Q: What does r2SCAN meta-GGA give for Zn substituting for Ru in amorphous Ru72B28 (mean of the per-site values) (remark: this method missed its lab check; a learned potential made the glass; other atoms move most in some hops; some hops end in hardly any well; some hops differ from the host atom's; sites were chosen for an easy hop of the host's atom)?
A: The activation energy of the vacancy hop relative to that of Ru itself (difference in barriers minus vacancy binding) is -0.63 eV.

Q: What does r2SCAN meta-GGA give for Zr substituting for Ru in amorphous Ru50Zr50 (mean of the per-site values) (remark: this method missed its lab check; a learned potential made the glass; only 1 site gave a value; sites were chosen for an easy hop of the host's atom)?
A: The activation energy of the vacancy hop relative to that of Ru itself (difference in barriers minus vacancy binding) is -0.17 eV.

Q: What does RPBE on r²SCAN geometries give for W on Ru's site in amorphous Ru50Ti50 (mean over sites) (remark: the same calculation in r2SCAN missed its lab check; a learned potential made the glass; sites were chosen for an easy hop of the host's atom)?
A: The activation energy of the vacancy hop relative to that of Ru itself (difference in barriers minus vacancy binding) is 0.11 eV.